KGeNO (Pca21), (100) surface, 14.4 Å film by r2SCAN => E$_{surf}$ 0.93 J/m2
tetragonal zirconium molybdenum germanide (Zr$_2$MoGe$_2$) (P4/mbm, No. 127), (100) facet, 6.8 Å film by HSE06 (remark: doubtful: it includes the strain energy of another functional's geometry) => E$_{surf}$ 2.51 J/m2
monoclinic indium aluminum telluride (InAlTe$_3$) (P2$_1$/c, No. 14) by r2SCAN => minimum distance between any two atoms 2.611 Å
4Hb-TaSe2 (P63/mmc), Ru substituting for Ta (site 2 of 2), 1 in 12 by r2SCAN => N(E) within ~0.4 eV of E$_F$ 0.382 states/eV per atom
Nb6Cr7 (R-3m), (10-11) surface, 8.3 Å film by PBEsol => E$_{surf}$ 3.14 J/m2
orthorhombic silver vanadium telluride (Ag$_3$VTe$_4$) (Pmn2$_1$, No. 31) by optB88-vdW => calculated gap between the highest occupied and lowest unoccupied levels 0.156 eV
rhombohedral CdAl$_4$P$_4$Se (R3m, No. 160), point defect Al$_{i}^{0}$, 40-atom cell by r2SCAN => maximum host-atom displacement 0.278 Å
hexagonal calcium platinum palladium boride (CaPt$_3$PdB) (P6/mmm, No. 191), point defect Pt$_{Pd}^{0}$, 36-atom cell by HSE06 => N(E) within ~0.4 eV of E$_F$ 0.329 states/eV per atom
Ni3Cu2Al5 (Cmmm), (100) surface, 4.1 Å film by r2SCAN => vacuum work function 4.75 eV
cubic Ta-Pd-Cu compound TaPdCu$_4$ (F$\bar{4}$3m, No. 216), point defect V$_{Cu}^{0}$, 24-atom cell by HSE06 => N(E) within ~0.4 eV of E$_F$ 0.334 states/eV per atom
tetragonal potassium thallium chloride (KTlCl$_4$) (I4$_1$/a, No. 88), (001) facet, 11.3 Å film by HSE12s => calculated smallest direct gap 4.184 eV
rhombohedral titanium niobium tantalum carbide (Ti$_2$NbTa$_2$C$_5$) (R$\bar{3}$m, No. 166), point defect W$_{Ti}$, 1 in 8 by r2SCAN+D3(BJ)-ATM => substitutional energy 1.98 eV
orthorhombic ordered Ta$_{1.5}$Nb$_{0.5}$V$_3$Si$_3$ (Amm2, No. 38) by BEEF-vdW => N(E) within ~0.4 eV of E$_F$ 0.683 states/eV per atom
orthorhombic In$_3$AsSb$_2$ (Cmc2$_1$, No. 36) by PBEsol => volume 25.8 Å^3/atom
Mo, point defect Cd$_{Mo}$, 1 in 32 by r2SCAN (remark: doubtful) => N(E) within ~0.4 eV of E$_F$ 0.573 states/eV per atom
orthorhombic Y-Ru-Ni-Ga compound Y$_2$RuNiGa$_4$ (Amm2, No. 38), point defect Ru$_{Ni}^{0}$, 32-atom cell, from the pure elements by r2SCAN => defect formation energy 0.45 eV
cubic platinum germanide (PtGe$_2$) (Fm$\bar{3}$m, No. 225) by PBEsol => calculated energy band gap 0.00 eV; vs measured: PtGe2 (Pnnm): band gap 0 eV (metallic, no gap)
monoclinic Si$_5$C (P2/m, No. 10), point defect As$_{Si}$ (site 3 of 5), 1 in 20 by MACE-MPA-0 (machine-learned potential) => substitutional energy -0.25 eV
lanthanum ruthenium gallium carbide (La$_2$Ru$_2$Ga$_2$C), (100) surface slab, about 13 Å thick (on the ordered crystal's own axes), with Al for the outermost Ga by HSE12s+SOC => calculated energy band gap 0.00 eV
Sc3FeC3 (Cmcm), neutral Sc vacancy (site 2 of 2), 28-atom cell, from the pure elements by PBEsol => defect formation energy 5.27 eV
TiMoS2Se2 (Pm), neutral S vacancy (site 2 of 4), 24-atom cell, from the pure elements by r2SCAN+rVV10 => defect formation energy 3.79 eV
tetragonal Ti-Ni-Zn compound Ti$_4$NiZn (P4/mmm, No. 123) by SG4 => N(E) within ~0.2 eV of E$_F$ 0.816 states/eV per atom
rhombohedral strontium gold silicide (SrAu$_6$Si) (R$\bar{3}$m, No. 166), (10$\bar{1}$0) facet, 9.7 Å film by r2SCAN (remark: doubtful) => N(E) within ~0.2 eV of E$_F$ 0.327 states/eV per atom
rhombohedral Sc-Co-Pt compound Sc$_2$Co$_3$Pt (R$\bar{3}$m, No. 166), point defect O$_{i}^{0}$, 24-atom cell by optB88-vdW => N(E) within ~0.4 eV of E$_F$ 0.978 states/eV per atom, spin polarisation of the electronic states near the Fermi level -26.12 %, net magnetic moment of the simulation cell (spin only) 8.271 μ_B, largest single-site spin moment (m$_{max}$) 0.857 μ_B